{"compound": "InF3(01-12)", "system": "ligand transfer F* + B(CH3)3 → CH3* + BF(CH3)2, which hands CH3 to a top In atom (originally bonded to 6 F), 1.17 nm² cell", "method": "r²SCAN+rVV10", "ZPE correction to the activation energy from the adsorbed state [eV]": -0.03, "zero-point energy correction to the transition-state energy, relative to the separated reactants [eV]": 0.00, "ZPE correction to E_ads before reaction [eV]": 0.02, "ZPE correction to the reaction energy (separated reactants → separated products) [eV]": -0.01}
{"compound": "WF6 adsorbed on Ge(100)-(2×1) with one SH and one H per dimer, all SH on the same side of the row", "system": "coverage 0.78 per nm², intact", "method": "r²SCAN+rVV10", "remark": "the gap nearly closes, so it's sensitive to the cell and method", "shortest non-bonded adsorbate F to surface Ge distance [Å]": 3.19, "largest W-F bond length change upon adsorption [Å]": 0.011}
{"compound": "hydroxylated β-Ga2O3(010), with 5.8 terminal OH and 5.8 bridging OH per nm²", "system": "F atom (in C2F3O2; bonded to C; one of 3 alike) of the adsorbed product of the step OH* + CF3COOH → O2CCF3* + H2O, coverage 0.73 per nm²", "method": "r²SCAN ΔSCF on r²SCAN+rVV10 geometries", "remark": "not checked against measurements; the product may have lower forms", "F 1s binding energy shift relative to F bonded to C in gas-phase CF3COOH [eV]": -1.22, "F 1s BE shift, initial-state part (reference: F bonded to C in gas-phase CF3COOH) [eV]": -0.35, "F 1s core-level shift minus its initial-state part, relative to F bonded to C in gas-phase CF3COOH [eV]": -0.87}
{"compound": "Ir (iridium)", "space_group": "Fm-3m, cubic", "system": "(13 11 -1) free surface, unreconstructed, vicinal to (110)", "method": "r²SCAN+rVV10 on rescaled PBEsol geometries", "remark": "not checked against measurements", "surface energy per unit area [J m-2]": 3.56}
{"compound": "pristine Mo(110)", "system": "band of the wag of CH2 bonded to C and Ru (the higher in wavenumber of 2 such; one mode per cell) at the reacting site after the step Ru(dmbd)(CO)3 → Ru(dmbd)(CO)2* + CO* (dmbd = 2,3-dimethylbutadiene), 1.1 nm² cell", "method": "PBEsol", "remark": "such values missed their lab check in r2SCAN+rVV10; the product may have lower forms", "wave number (harmonic) [cm^-1]": 910}
{"compound": "dissociation of adsorbed Al(CH3)2Cl into adsorbed Al(CH3)2 and Cl on CH3-precovered Al/Co-terminated CoAl(110) (6.6 CH3/nm²)", "system": "0.91 nm² cell", "method": "RPBE//rev-vdW-DF2", "remark": "the layer rearranges into a higher form than its reference, and a lower one may exist; an adsorbed state may be short-lived; the barrier may be too high, as the path starts above the reactants' lowest state; the saddle has no imaginary mode on a rigid slab; the reactant is unbound in this method, so this means little", "activation barrier relative to the adsorbed reactant [eV]": 0.85}
{"compound": "dried amorphous SiO2, with strained, exposed Si and 1.4 free OH per nm²", "system": "C atom (bonded to O and Co; one of 2 alike) of intact adsorbed CoCp(CO)2, coverage 0.69 per nm²", "method": "r²SCAN ΔSCF on r²SCAN+rVV10 geometries", "remark": "not checked against measurements; one small patch, and a learned potential made the glass; the surface is metastable, as it has a lower form; at best metastable, as a reacted form is lower", "initial-state part of the C 1s shift (relative to C bonded to O and Co in gaseous CoCp(CO)2) [eV]": 1.82}
{"compound": "InN:Sn (P6_3mc, N_Sn = 8.9×10²⁰ cm⁻³, substitutional on 2.78% of the In sublattice)", "system": "periodic array of neutral dopants, at the undoped r2SCAN lattice, no spin-orbit coupling", "method": "TASK on r²SCAN geometries", "remark": "not checked against measurements", "dopant-induced VB edge shift (host-core reference) [eV]": -0.036, "unfolded weight at the valence band edge Ev [%]": 96, "percentage contribution of tin to the valence band maximum (VBM) [%]": 0.2, "ΔEC on doping (host-core aligned) [eV]": -0.109, "retained spectral weight at the conduction band minimum (CBM) [%]": 99, "projection of the CBM state onto Sn [%]": 1.8}
{"compound": "ZnO (P63mc) with Mo on 1.39% of the Zn sites (5.9×10²⁰ cm⁻³)", "system": "periodic array of neutral dopants, at the undoped r2SCAN lattice, site symmetry 3m, no spin-orbit coupling", "method": "r²SCAN", "remark": "not checked against measurements; one dopant per cell can't show mixed charge states", "free electrons per dopant": 2}
{"compound": "(111)-oriented TiN with O on every N site of the next growth layer and H attached to one of every three such O atoms", "system": "C atom (in C12H35HfN4; bonded to 3 H and C; one of 4 alike) of reacted Hf(NEtMe)4 (turned into C12H35HfN4 (with H3 from the slab, on O)), coverage 0.62 per nm²", "method": "RPBE ΔSCF on r²SCAN+rVV10 geometries", "remark": "its lab check passed, but had no case like this; an idealized termination; other products may be lower; the hole is probably overscreened in this small cell", "C 1s core-level binding energy relative to EF (calibrated against one experimental peak) [eV]": 286.32}
{"compound": "wurtzite GaN", "space_group": "P63mc", "system": "Ge on Ga's site next to Mg on Ga's site, charge 0, C1 symmetry, local vibrational mode: the 2nd highest of 4, in a phonon gap", "method": "PBEsol at r²SCAN's lattice", "remark": "its lab check passed, but had no case like this", "wave number within the harmonic approximation [cm^-1]": 366}
{"compound": "adlayer of TiCp on Si/Ti-terminated Ti5Si3(0001)", "system": "1.44 nm² cell", "method": "rev-vdW-DF2", "φ (coverage 2.1 nm⁻²) [eV]": 4.15, "φ (coverage 3.5 nm⁻²) [eV]": 3.71}